Calculated properties

Task: estimate the PBEsol+DMFT result for palladium germanide (Pd2Ge3) (space group P63/mmc, #194).
Answer: largest lasting moment of a d shell in the paramagnet 0.026 μB, largest instantaneous moment of a d shell 0.781 μB and mass enhancement of the quasiparticles 1.011